Computed values

We ran r2SCAN on rhombohedral TlAsO₃ (space group #148) (NM calculation) and found that its mean atomic volume is 16.8 Å^3/atom.
We ran r2SCAN+rVV10 on trigonal TlPt₂S₃ (space group #164) and found that its shear modulus G is 25 GPa and its Young's modulus E is 63 GPa.
When NaMg3AlS5 (space group Cm) is calculated with HSE06, the calculated E_g is 3.18 eV.
When monoclinic K₂H₂F₃(HF₂) (space group #5) is calculated with r2SCAN, the mean atomic volume is 12.6 Å^3/atom.
We ran r2SCAN on γ'-MoC (space group P63/mmc) and found that its incompressibility is 349 GPa.
We ran r2SCAN+rVV10 on Rb2La(N3)Te2 (space group P-3m1) and found that its net magnetic moment μ is 0.00 μB per atom.
We ran r2SCAN on monoclinic U₄PuN₅ (space group #8) and found that its net magnetic moment μ is 0.00 μB per atom.
When tetragonal NaReO₄ (sodium rhenate(VII)) (space group #88) is calculated with DD-RSH-CAM with spin-orbit coupling, the calculated E_g is 7.24 eV.
When hexagonal ordered Ti₃Ga₀.₅Al₀.₅ (space group #187) is calculated with PBE, the mass per unit volume is 4.82 g cm⁻³, the energy relative to the most stable decomposition products is 1 meV per atom, the cohesion energy is 5.02 eV atom⁻¹ and the N(E_F) is 0.65 per eV per atom.
When rhombohedral RbYTe₂ (space group #166) is calculated with r2SCAN, the mean atomic volume is 37.6 Å^3/atom.
We ran r2SCAN+rVV10 on orthorhombic KMnHO (space group #64) and found that its mass per unit volume is 3.04 g cm⁻³, its energy relative to the most stable decomposition products is 15 meV per atom and its cohesion energy is 3.51 eV atom⁻¹.
We ran r2SCAN on tetragonal MnScO₄ (space group #88) and found that its largest atomic magnetic moment is 1.47 μB, its spontaneous magnetization is 0.00 T and its min(E_non-FM) − E_FM is -6 meV per magnetic atom.